Relaxed structures from a DFT study of an O vacancy near the interface of amorphous ZrO2 on amorphous Al2O3

They can include metastable forms and reference structures, such as a clean host or a free molecule. Learned potentials proposed many of the starting structures, and made any amorphous part.

A reaction's end (Al52H2O157Zr40), relaxed in HSE06:
251
Lattice="11 0 0 0 11 0 0 0 23.5601" pbc="T T T"
Al 3.273 7.128 0.1
O 0.7 4.501 0.16
Zr 0.013 6.546 0.181
Zr 4.623 2.225 0.427
Zr 1.097 9.458 0.397
O 9.602 3.073 0.528
O 7.108 7.26 0.481
O 2.287 0.141 0.586
O 3.726 5.406 0.566
Zr 8.117 1.776 0.808
O 10.084 8.274 1.064
Zr 8.031 8.909 1.061
Zr 4.47 9.972 1.062
O 1.647 7.553 1.275
O 4.364 7.754 1.444
O 8.57 10.931 1.406
O 7.405 4.997 1.597
O 0.855 1.948 1.676
O 6.3 9.801 1.754
Zr 5.327 5.762 1.906
O 4.329 1.048 1.993
O 4.984 3.646 2.005
O 10.21 5.845 2.112
Zr 10.994 3.807 2.172
O 0.737 9.818 2.383
O 6.939 1.603 2.56
O 3.302 9.847 2.709
Zr 2.071 0.585 2.762
O 1.586 4.321 3.114
Zr 10.633 8.069 3.068
O 8.484 8.945 3.113
Zr 2.978 7.913 3.271
Zr 8.278 5.351 3.394
O 3.924 6.118 3.388
O 6.647 6.706 3.374
Zr 7.414 10.785 3.435
Zr 5.18 2.364 3.589
O 9.474 3.607 3.565
O 1.243 7.102 3.919
O 3.296 1.573 4.116
O 9.06 0.736 4.169
O 6.943 3.931 4.204
O 9.39 6.962 4.383
O 0.972 0.75 4.451
O 6.058 9.586 4.46
Zr 2.681 4.956 4.623
O 4.419 3.886 4.708
Zr 7.463 7.961 4.866
Zr 8.345 2.5 5.001
O 10.884 8.972 4.964
O 6.491 1.446 5.107
O 3.476 8.382 5.164
Zr 10.389 10.85 5.506
O 8.467 9.688 5.638
O 1.819 3.398 5.678
O 7.531 5.994 5.689
Zr 2.329 1.409 5.96
Zr 5.86 4.737 5.982
Zr 10.934 7.163 6.061
O 1.635 5.928 6.153
Zr 4.793 9.477 6.152
O 4.135 0.439 6.334
O 9.997 1.931 6.259
O 10.249 5.19 6.302
O 4.186 5.894 6.445
O 6.516 8.347 6.647
O 7.739 3.5 6.671
O 1.272 10.881 6.744
O 4.904 3.288 7.208
Zr 0.779 4.157 7.25
O 1.141 8.108 7.43
Zr 5.742 1.446 7.502
Zr 8.526 5.27 7.505
Zr 2.928 6.916 7.623
O 9.428 7.317 7.628
Zr 7.817 9.743 7.564
O 9.919 10.482 7.567
O 7.775 0.842 7.672
O 1.595 2.327 7.925
O 5.828 10.374 7.922
O 6.454 5.321 7.951
O 3.791 8.747 7.968
Zr 9.572 1.627 8.249
O 10.041 3.744 8.408
Zr 0.748 9.903 8.423
O 1.606 5.498 8.548
O 4.069 1.06 8.96
Zr 5.128 4.292 9.036
O 6.206 2.489 9.228
O 0.004 0.741 9.516
O 8.617 5.607 9.524
O 4.087 6.131 9.457
O 8.378 9.263 9.456
Zr 4.34 10.073 9.542
O 2.212 10.465 9.747
Zr 2.26 1.827 9.805
O 3.261 3.666 9.759
Zr 9.496 7.45 9.884
O 0.084 8.736 10.002
O 8.98 2.192 10.111
O 5.765 8.528 10.203
Zr 2.143 5.344 10.507
O 2.278 7.404 10.496
O 0.897 3.682 10.611
Zr 9.619 4.096 10.606
O 5.87 10.985 10.682
O 10.684 6.015 11.01
Zr 5.576 1.92 11.076
O 5.593 4.074 11.065
Zr 4.446 7.342 11.14
Zr 7.311 9.624 11.174
O 3.664 9.212 11.43
Zr 10.185 0.909 11.456
O 3.679 1.612 11.484
O 8.465 7.843 11.546
Zr 1.537 9.037 11.532
O 1.281 1.44 11.77
O 8.24 0.348 11.911
O 8.238 4.467 12.075
O 10.197 2.797 12.244
O 3.329 5.831 12.225
O 6.17 6.594 12.215
Al 6.531 4.863 12.26
O 10.931 10.141 12.279
Al 0.902 3.213 12.36
Al 10.857 6.418 12.809
Al 2.711 1.215 12.937
O 6.43 2.08 12.908
Al 7.601 7.345 13.094
O 7.037 9.103 13.148
O 0.754 4.85 13.164
O 2.091 10.415 13.404
Al 8.09 1.351 13.488
O 2.211 2.898 13.552
O 9.099 6.298 13.641
O 9.819 0.796 13.811
O 4.196 0.641 13.868
Al 3.033 6.372 13.879
O 6.666 4.621 14.012
Al 0.277 10.691 14.044
Al 8.449 4.575 14.085
O 3.621 8.097 14.056
Al 5.609 1.511 14.396
O 8.638 2.838 14.418
Al 3.579 9.973 14.415
H 1.054 7.952 14.631
O 7.027 0.457 14.689
O 4.524 5.844 14.713
Al 1.527 4.042 14.848
Al 6.879 9.684 14.818
O 6.819 7.342 14.9
O 0.85 1.184 15.064
Al 10.203 2.128 15.067
Al 4.989 7.558 15.19
H 1.526 8.189 15.18
Al 5.526 4.585 15.328
O 2.069 5.738 15.261
O 10.819 3.84 15.449
O 5.187 9.478 15.371
O 10.709 9.726 15.416
O 5.262 2.818 15.551
O 8.197 9.189 15.877
O 8.428 5.209 15.968
O 3.014 10.692 15.959
Al 8.213 7.321 16.097
Al 2.172 1.271 16.23
O 2.368 3.124 16.178
O 9.989 7.092 16.368
O 9.609 1.236 16.484
Al 10.221 5.184 16.591
Al 0.073 8.475 16.645
Al 9.32 10.426 16.556
O 4.359 7.389 16.836
Al 2.236 6.209 17.012
O 5.874 4.876 17.08
Al 4.32 10.278 17.187
Al 5.5 2.397 17.322
O 5.246 0.731 17.361
O 1.611 7.878 17.389
Al 7.659 4.65 17.522
O 0.694 5.468 17.522
O 7.238 2.838 17.55
O 7.366 7.142 17.686
Al 8.511 1.661 17.759
O 10.368 9.698 17.819
O 8.032 10.983 17.839
O 2.455 1.49 17.939
Al 2.523 3.334 17.965
Al 5.628 7.623 18.008
O 9.56 4.356 18.101
O 3.182 5.146 18.069
O 5.559 9.355 18.188
O 2.971 10.037 18.421
O 4.391 3.138 18.576
Al 4.89 4.961 18.632
Al 2.113 8.631 18.909
Al 6.916 10.208 18.914
O 1.143 3.522 19.131
Al 0.128 5.03 19.216
O 9.121 2.05 19.334
O 7.604 5.098 19.265
O 5.293 6.571 19.355
Al 10.676 10.359 19.434
Al 2.655 0.478 19.464
Al 8.006 6.928 19.465
O 9.736 6.804 19.669
O 7.666 8.814 19.711
O 0.834 0.614 19.768
Al 8.794 3.821 19.787
O 0.656 8.965 19.867
O 1.122 6.213 20.166
O 3.026 7.905 20.198
O 6.672 0.404 20.276
Al 0.966 2.296 20.398
O 5.308 4.42 20.446
O 2.722 1.989 20.464
Al 3.945 3.203 20.592
Al 10.998 7.517 20.614
O 9.423 10.774 20.575
Al 8.235 1.263 20.713
O 10.24 4.209 20.746
O 3.718 10.618 20.777
O 7.797 3.02 21.047
Al 2.678 6.294 21.029
Al 5.692 6.065 21.175
O 7.245 6.935 21.176
O 2.959 4.512 21.366
Al 7.227 8.669 21.418
Al 3.941 8.863 21.406
Al 5.247 0.263 21.451
O 5.033 2.211 21.606
O 5.643 9.349 21.691
Al 6.349 3.445 21.848
O 4.305 6.937 21.951
O 0.43 2.4 22.112
O 0.032 8.024 22.317
Al 9.495 10.62 22.326
O 8.437 1.007 22.487
Al 10.321 3.839 22.568
O 6.358 5.054 22.589
O 8.373 9.289 22.602
O 1.93 6.337 22.678
O 9.39 5.48 22.959
Al 2.469 4.538 23.134
O 3.1 8.918 23.068
O 0.031 10.931 23.08
O 5.063 0.33 23.23
Al 1.249 1.532 23.507
O 6.556 2.683 23.506
O 2.751 2.767 23.453
Al 7.716 5.699 23.518

A reaction's end (Al52H2O157Zr40), relaxed in HSE06:
251
Lattice="11 0 0 0 11 0 0 0 23.5601" pbc="T T T"
Al 3.28 7.132 0.085
O 0.706 4.506 0.152
Zr 0.02 6.551 0.17
Zr 4.621 2.229 0.42
Zr 1.104 9.459 0.394
O 9.607 3.081 0.524
O 7.122 7.263 0.486
O 2.291 0.142 0.589
O 3.728 5.406 0.551
Zr 8.121 1.784 0.812
O 10.092 8.274 1.059
Zr 8.041 8.912 1.058
Zr 4.468 9.974 1.053
O 1.659 7.552 1.261
O 4.367 7.752 1.434
O 8.57 10.937 1.413
O 7.409 4.991 1.6
O 0.855 1.945 1.676
O 6.3 9.801 1.746
Zr 5.322 5.755 1.899
O 4.334 1.051 1.99
O 4.981 3.643 1.998
O 10.219 5.849 2.109
Zr 10.989 3.809 2.166
O 0.743 9.805 2.384
O 6.946 1.608 2.569
O 3.307 9.844 2.703
Zr 2.062 0.575 2.766
O 1.58 4.309 3.113
Zr 10.633 8.048 3.066
O 8.479 8.938 3.112
Zr 2.974 7.905 3.252
Zr 8.265 5.337 3.402
O 3.916 6.108 3.376
O 6.636 6.694 3.37
Zr 7.399 10.776 3.421
Zr 5.166 2.354 3.583
O 9.464 3.591 3.558
O 1.246 7.083 3.899
O 3.283 1.555 4.12
O 9.041 0.701 4.191
O 6.93 3.915 4.199
O 9.383 6.949 4.383
O 0.963 0.722 4.465
O 6.058 9.577 4.466
Zr 2.666 4.955 4.621
O 4.4 3.875 4.691
Zr 7.454 7.95 4.863
Zr 8.332 2.477 4.995
O 10.89 8.95 4.965
O 6.468 1.435 5.109
O 3.464 8.367 5.152
Zr 10.383 10.819 5.523
O 1.814 3.385 5.68
O 7.518 5.974 5.673
O 8.48 9.634 5.663
Zr 2.311 1.387 5.967
Zr 5.837 4.719 5.963
O 1.6 5.917 6.148
Zr 10.902 7.148 6.071
Zr 4.775 9.448 6.153
O 4.122 0.41 6.324
O 9.987 1.913 6.26
O 10.223 5.173 6.305
O 4.15 5.87 6.419
O 6.497 8.321 6.644
O 7.722 3.478 6.662
O 1.257 10.861 6.774
O 4.892 3.257 7.188
Zr 0.76 4.133 7.246
O 1.117 8.082 7.441
Zr 5.723 1.41 7.476
Zr 8.496 5.243 7.491
O 7.759 0.815 7.647
Zr 2.899 6.883 7.616
O 9.396 7.297 7.638
Zr 7.798 9.715 7.571
O 9.905 10.461 7.589
O 1.572 2.312 7.925
O 6.417 5.306 7.92
O 5.81 10.348 7.926
O 3.765 8.716 7.974
Zr 9.558 1.594 8.243
O 10.011 3.718 8.408
O 1.607 5.453 8.541
Zr 0.731 9.863 8.456
O 4.013 1.005 8.943
Zr 5.123 4.254 9.016
O 6.17 2.44 9.217
O 4.074 6.099 9.44
O 0.012 0.735 9.522
O 8.537 5.569 9.506
O 8.347 9.254 9.471
Zr 4.318 10.035 9.549
O 3.266 3.621 9.73
Zr 2.241 1.787 9.801
O 2.181 10.405 9.805
Zr 9.43 7.427 9.88
O 0.03 8.687 10.005
O 8.94 2.142 10.098
O 5.764 8.503 10.2
Zr 2.192 5.28 10.502
O 2.208 7.323 10.508
O 0.881 3.688 10.611
Zr 9.55 4.052 10.574
O 5.839 10.967 10.698
O 5.596 4.057 11.044
O 10.549 5.969 10.987
Zr 5.569 1.906 11.085
Zr 4.439 7.299 11.128
Zr 7.284 9.614 11.192
O 3.656 9.142 11.411
Zr 10.198 0.878 11.459
O 3.667 1.629 11.479
O 8.406 7.822 11.57
Zr 1.525 8.948 11.574
O 1.27 1.459 11.783
O 8.251 0.32 11.933
O 8.207 4.444 12.088
O 10.162 2.78 12.228
O 3.377 5.779 12.224
O 6.136 6.572 12.234
Al 6.5 4.842 12.269
O 10.972 10.161 12.292
Al 0.856 3.234 12.355
Al 10.553 6.263 12.745
H 10.983 7.813 12.708
Al 2.707 1.244 12.941
O 6.461 2.094 12.898
H 1.898 7.614 13.015
O 0.664 4.91 13.14
Al 7.52 7.354 13.119
O 6.98 9.114 13.176
O 2.13 10.456 13.428
Al 8.118 1.348 13.488
O 2.176 2.961 13.536
O 8.981 6.258 13.672
O 4.234 0.682 13.841
O 9.841 0.784 13.841
Al 3.015 6.545 13.829
O 6.597 4.595 14.03
Al 8.368 4.546 14.144
O 3.768 8.207 14.139
Al 0.335 10.7 14.057
Al 5.636 1.55 14.392
O 8.642 2.828 14.441
Al 3.624 10.03 14.444
O 7.046 0.49 14.703
O 4.473 5.891 14.749
Al 1.525 4.127 14.828
Al 6.89 9.725 14.845
O 6.813 7.349 14.933
O 0.872 1.208 15.073
Al 10.227 2.136 15.076
O 2.014 5.856 15.207
Al 5.449 4.602 15.346
Al 5.009 7.58 15.264
O 10.826 3.862 15.441
O 10.831 9.655 15.393
O 5.245 9.56 15.511
O 5.244 2.814 15.583
O 8.251 9.203 15.842
O 8.419 5.2 15.98
O 3.088 10.8 15.966
Al 8.214 7.338 16.108
Al 2.201 1.339 16.223
O 2.376 3.203 16.16
O 9.985 7.088 16.367
O 9.64 1.241 16.496
Al 10.226 5.187 16.596
Al 9.343 10.439 16.552
Al 0.063 8.466 16.679
O 4.368 7.409 16.895
Al 2.245 6.244 16.972
O 5.869 4.884 17.089
Al 4.38 10.314 17.191
O 1.63 7.914 17.332
Al 5.51 2.419 17.358
O 5.298 0.754 17.509
Al 7.653 4.658 17.53
O 0.709 5.492 17.51
O 7.254 2.853 17.555
O 7.372 7.17 17.696
Al 8.522 1.668 17.76
O 10.371 9.708 17.814
O 8.047 10.987 17.828
O 2.47 1.55 17.93
Al 2.522 3.39 17.956
O 3.187 5.185 18.045
O 9.58 4.37 18.107
Al 5.64 7.654 18.054
O 5.561 9.371 18.25
O 2.982 10.069 18.393
O 4.387 3.18 18.591
Al 4.886 4.992 18.636
Al 2.143 8.652 18.874
Al 6.921 10.245 18.923
O 1.155 3.55 19.135
Al 0.138 5.053 19.211
O 9.129 2.065 19.336
O 7.622 5.118 19.265
Al 2.676 0.506 19.44
O 5.306 6.581 19.379
Al 10.695 10.376 19.428
Al 8.024 6.949 19.472
O 0.851 0.636 19.741
O 9.756 6.828 19.659
O 7.686 8.839 19.714
Al 8.809 3.837 19.79
O 0.681 8.978 19.836
O 1.138 6.234 20.153
O 3.043 7.921 20.175
O 6.699 0.422 20.298
Al 0.984 2.312 20.391
O 2.735 2 20.465
O 5.331 4.431 20.455
Al 3.96 3.214 20.582
Al 0.022 7.54 20.603
O 9.449 10.792 20.576
Al 8.256 1.283 20.725
O 10.253 4.232 20.746
O 3.732 10.632 20.762
Al 2.693 6.309 21.016
O 7.82 3.041 21.061
Al 5.707 6.076 21.186
O 7.259 6.952 21.178
Al 5.256 0.277 21.447
O 2.97 4.524 21.351
Al 7.237 8.687 21.416
Al 3.949 8.881 21.392
O 5.044 2.221 21.603
O 5.651 9.36 21.692
Al 6.359 3.457 21.849
O 4.309 6.948 21.946
O 0.433 2.404 22.104
O 0.048 8.044 22.308
Al 9.509 10.629 22.326
O 8.456 1.017 22.495
Al 10.327 3.845 22.562
O 6.368 5.065 22.599
O 8.384 9.301 22.601
O 1.933 6.343 22.663
O 9.397 5.488 22.958
Al 2.472 4.542 23.118
O 3.105 8.926 23.056
O 0.042 10.94 23.083
O 5.061 0.337 23.226
O 2.75 2.771 23.443
Al 1.25 1.533 23.504
O 6.56 2.685 23.506
Al 7.728 5.702 23.529

A reaction's end (Al52O157Zr40), relaxed in HSE06:
249
Lattice="11 0 0 0 11 0 0 0 23.5601" pbc="T T T"
Al 3.27 7.13 0.097
O 0.697 4.503 0.16
Zr 0.011 6.549 0.178
Zr 4.619 2.226 0.429
Zr 1.095 9.46 0.399
O 9.599 3.074 0.529
O 7.106 7.258 0.485
O 2.284 0.143 0.588
O 3.724 5.408 0.564
Zr 8.114 1.778 0.811
O 10.083 8.274 1.065
Zr 8.03 8.907 1.062
Zr 4.467 9.973 1.06
O 1.647 7.554 1.271
O 4.361 7.755 1.442
O 8.566 10.933 1.413
O 7.403 4.996 1.6
O 0.852 1.949 1.68
O 6.298 9.799 1.751
Zr 5.322 5.763 1.908
O 4.33 1.05 1.995
O 4.981 3.647 2.008
O 10.209 5.847 2.114
Zr 10.992 3.811 2.176
O 0.736 9.815 2.386
O 6.939 1.607 2.571
O 3.3 9.849 2.706
Zr 2.067 0.586 2.766
O 1.581 4.321 3.12
Zr 10.631 8.064 3.072
O 8.482 8.944 3.114
Zr 2.973 7.914 3.266
Zr 8.273 5.349 3.396
O 3.919 6.118 3.386
O 6.644 6.704 3.378
Zr 7.413 10.782 3.43
Zr 5.175 2.369 3.595
O 9.47 3.605 3.567
O 1.243 7.097 3.914
O 3.288 1.579 4.116
O 9.049 0.73 4.186
O 6.941 3.936 4.213
O 9.384 6.959 4.388
O 0.969 0.744 4.459
O 6.062 9.59 4.464
Zr 2.675 4.963 4.63
O 4.415 3.892 4.711
Zr 7.459 7.96 4.873
Zr 8.339 2.501 5.01
O 10.885 8.968 4.968
O 6.479 1.459 5.127
O 3.473 8.386 5.155
Zr 10.386 10.845 5.516
O 1.818 3.4 5.683
O 7.521 5.998 5.706
O 8.473 9.671 5.652
Zr 2.324 1.409 5.964
Zr 5.852 4.74 5.992
Zr 10.919 7.162 6.073
O 1.622 5.931 6.16
Zr 4.786 9.475 6.152
O 4.133 0.437 6.322
O 9.995 1.933 6.267
O 10.235 5.188 6.308
O 4.175 5.896 6.452
O 7.732 3.499 6.681
O 6.508 8.347 6.651
O 1.27 10.882 6.757
O 4.891 3.284 7.212
Zr 0.768 4.155 7.251
O 1.131 8.109 7.437
Zr 5.738 1.442 7.488
Zr 8.518 5.267 7.52
Zr 2.914 6.914 7.638
O 9.423 7.311 7.64
Zr 7.812 9.74 7.572
O 9.915 10.481 7.575
O 7.772 0.84 7.674
O 1.581 2.33 7.929
O 5.82 10.376 7.923
O 6.445 5.309 7.969
O 3.783 8.747 7.968
Zr 9.566 1.628 8.257
O 10.032 3.745 8.415
Zr 0.741 9.899 8.434
O 1.587 5.496 8.554
O 4.035 1.046 8.936
Zr 5.113 4.274 9.042
O 6.186 2.471 9.232
O -0.001 0.739 9.521
O 8.62 5.603 9.542
O 4.082 6.118 9.453
O 8.376 9.264 9.464
Zr 4.333 10.07 9.541
Zr 2.265 1.828 9.801
O 3.237 3.672 9.775
O 2.205 10.446 9.772
Zr 9.495 7.451 9.902
O 0.075 8.738 10.012
O 8.976 2.196 10.121
O 5.767 8.527 10.191
Zr 2.119 5.362 10.515
O 2.277 7.42 10.45
O 0.865 3.705 10.626
Zr 9.622 4.095 10.623
O 5.862 10.983 10.676
O 10.683 6.037 11.044
Zr 5.597 1.915 11.097
O 5.593 4.069 11.071
Zr 4.453 7.328 11.121
Zr 7.303 9.623 11.177
O 3.675 9.192 11.444
Zr 10.188 0.9 11.461
O 3.696 1.615 11.478
Zr 1.554 9.04 11.533
O 8.458 7.849 11.558
O 1.293 1.451 11.757
O 8.238 0.346 11.916
O 8.239 4.465 12.098
O 3.3 5.874 12.229
O 6.168 6.59 12.211
O 10.196 2.776 12.265
Al 6.53 4.861 12.267
O 10.946 10.141 12.277
Al 0.899 3.209 12.367
Al 2.722 1.223 12.93
O 6.444 2.084 12.925
Al 10.865 6.429 12.852
Al 7.588 7.348 13.101
O 7.013 9.103 13.148
O 0.741 4.842 13.183
O 2.1 10.437 13.395
Al 8.095 1.337 13.502
O 2.21 2.898 13.557
O 9.086 6.309 13.663
O 9.814 0.76 13.837
O 4.208 0.643 13.86
Al 2.959 6.431 13.881
O 6.65 4.629 14.022
Al 8.437 4.571 14.096
O 3.559 8.132 14.119
Al 0.299 10.669 14.05
Al 5.611 1.513 14.407
O 8.64 2.83 14.427
Al 3.566 9.988 14.428
O 7.023 0.451 14.7
O 4.476 5.859 14.704
Al 1.516 4.056 14.848
Al 6.871 9.675 14.822
O 6.793 7.35 14.908
O 0.846 1.179 15.071
Al 10.206 2.118 15.071
Al 4.955 7.564 15.205
Al 5.488 4.6 15.321
O 2.021 5.77 15.268
O 5.181 9.483 15.393
O 10.798 9.647 15.401
O 10.815 3.833 15.463
O 5.246 2.825 15.551
O 8.225 9.18 15.845
O 8.421 5.206 15.97
O 3.025 10.728 15.962
Al 8.207 7.305 16.087
Al 2.169 1.29 16.231
O 2.363 3.145 16.18
O 9.977 7.076 16.39
O 9.613 1.221 16.487
Al 9.322 10.417 16.546
Al 10.219 5.177 16.602
Al 0.052 8.452 16.679
O 4.349 7.38 16.855
Al 2.23 6.215 17.01
O 5.861 4.875 17.076
Al 4.327 10.291 17.182
Al 5.493 2.409 17.322
O 1.617 7.893 17.344
O 5.252 0.742 17.377
O 7.236 2.837 17.543
Al 7.648 4.646 17.517
O 0.69 5.476 17.537
O 7.362 7.147 17.681
Al 8.501 1.651 17.752
O 10.356 9.699 17.816
O 8.024 10.971 17.826
O 2.449 1.504 17.942
Al 2.515 3.347 17.969
Al 5.627 7.627 18.012
O 9.556 4.35 18.105
O 3.175 5.155 18.074
O 5.554 9.358 18.189
O 2.972 10.044 18.411
O 4.385 3.147 18.58
Al 4.884 4.968 18.633
Al 2.119 8.632 18.885
Al 6.911 10.209 18.913
O 1.138 3.524 19.14
Al 0.121 5.03 19.224
O 9.11 2.043 19.329
O 7.598 5.097 19.259
O 5.297 6.574 19.36
Al 10.674 10.36 19.431
Al 2.654 0.482 19.459
Al 8.002 6.927 19.463
O 9.732 6.806 19.669
O 7.661 8.814 19.711
O 0.833 0.613 19.767
Al 8.787 3.816 19.783
O 0.656 8.958 19.841
O 1.116 6.213 20.171
O 3.023 7.904 20.184
O 6.671 0.402 20.277
Al 0.968 2.294 20.401
O 5.306 4.423 20.448
O 2.722 1.988 20.467
Al 3.943 3.204 20.59
Al 10.997 7.521 20.61
O 9.423 10.771 20.575
Al 8.231 1.262 20.715
O 10.23 4.208 20.748
O 3.716 10.617 20.771
O 7.792 3.019 21.046
Al 2.675 6.295 21.025
Al 5.691 6.067 21.177
O 7.245 6.935 21.177
Al 5.243 0.263 21.45
O 2.957 4.513 21.365
Al 7.224 8.669 21.417
Al 3.937 8.863 21.399
O 5.03 2.212 21.606
O 5.639 9.348 21.691
Al 6.346 3.446 21.849
O 4.299 6.939 21.946
O 0.427 2.4 22.114
O 0.031 8.031 22.312
Al 9.494 10.619 22.326
O 8.436 1.006 22.489
Al 10.317 3.84 22.568
O 6.355 5.055 22.591
O 8.369 9.29 22.603
O 1.927 6.339 22.676
O 9.388 5.483 22.961
Al 2.466 4.54 23.132
O 3.097 8.92 23.064
O 0.027 10.932 23.084
O 5.058 0.331 23.229
Al 1.246 1.535 23.51
O 6.552 2.683 23.508
O 2.747 2.769 23.455
Al 7.714 5.699 23.521
